DFT results

Compound & Space group & System & Theory & Remark & Result \\
\hline
Bi2Te3-type indium sesquitelluride & - & 2D form, 3 layers & optB88-vdW & doubtful & electronic density of states near the Fermi level (within about 0.2 eV) 0.375 states/eV per atom \\
BaAuZnIn & R3m & (11-20) surface, 11.4 Å film & LDA & doubtful & electronic density of states near the Fermi level (within about 0.2 eV) 0.497 states/eV per atom \\
B27 iron monoboride & - & (001) face, 4.0 Å film & r2SCAN & - & electronic density of states near the Fermi level (within about 0.2 eV) 0.332 states/eV per atom; spin polarisation of the electronic states near the Fermi level -25.28 %; max. atomic spin moment m$_s$ 2.629 Bohr magnetons \\
hexagonal Zr$_2$Ga & P6$_3$/mmc, no. 194 & (11$\bar{2}$0) face, 9.6 Å film & GAM & - & electronic density of states near the Fermi level (within about 0.2 eV) 1.173 states/eV per atom \\
MoNi$_2$ & - & (001)-oriented slab, about 11 Å thick, with Co for the outermost Ni & PBEsol & - & electronic density of states near the Fermi level (within about 0.2 eV) 1.300 states/eV per atom; spin polarisation of the electronic states near the Fermi level -20.81 %; max. atomic spin moment m$_s$ 0.848 Bohr magnetons \\
tetragonal TaW$_2$Mo & P4mm, no. 99 & - & r2SCAN & - & electronic density of states near the Fermi level (within about 0.2 eV) 0.387 states/eV per atom; average Fermi velocity 7.680 10⁵ m/s \\
Mg$_2$Pd$_4$Sn$_3$ & - & (001)-oriented slab, about 9 Å thick ({0001} on the underlying hexagonal axes), with Ga for the outermost Sn & HSE12s & - & electronic density of states near the Fermi level (within about 0.2 eV) 0.381 states/eV per atom \\
In3Ga2Te5 & I4/mmm & (001) surface, 15.0 Å film & HSE06 & - & electronic density of states near the Fermi level (within about 0.2 eV) 0.384 states/eV per atom \\
cubic CuAuSn & F$\bar{4}$3m, no. 216 & (110) face, 4.3 Å film & PBEsol & doubtful & electronic density of states near the Fermi level (within about 0.2 eV) 0.743 states/eV per atom \\
tetragonal HfCo$_2$B$_2$ & I4/mmm, no. 139 & (100) face, 3.4 Å film & HSE06 & - & electronic density of states near the Fermi level (within about 0.2 eV) 0.509 states/eV per atom \\
orthorhombic Ti$_3$GeC & Cmcm, no. 63 & (110) face, 9.1 Å film & vdW-DF2 & - & electronic density of states near the Fermi level (within about 0.2 eV) 0.877 states/eV per atom \\
Ba4PtP & - & (001) film, about 10 Å thick (on the ordered crystal's own axes), with Rh for the outermost Pt & PBEsol & - & electronic density of states near the Fermi level (within about 0.2 eV) 0.794 states/eV per atom; spin polarisation of the electronic states near the Fermi level 10.71 %; max. atomic spin moment m$_s$ 0.033 Bohr magnetons \\
IrCoCuAl & - & (110)-oriented slab, about 8 Å thick & HSE06 & - & electronic density of states near the Fermi level (within about 0.2 eV) 0.344 states/eV per atom; spin polarisation of the electronic states near the Fermi level -0.19 %; max. atomic spin moment m$_s$ 2.042 Bohr magnetons \\
Cu$_2$Sn$_3$ & - & (0001)-oriented slab, about 13 Å thick, with Al for the outermost Sn & MVS & doubtful & electronic density of states near the Fermi level (within about 0.2 eV) 0.438 states/eV per atom \\
orthorhombic Ir$_5$Rh$_4$ & Immm, no. 71 & - & r2SCAN+SOC & - & electronic density of states near the Fermi level (within about 0.2 eV) 0.999 states/eV per atom \\
hexagonal Zr$_2$BTe & P6$_3$/mmc, no. 194 & (11$\bar{2}$0) face, 9.0 Å film & HSE06 & - & electronic density of states near the Fermi level (within about 0.2 eV) 0.245 states/eV per atom \\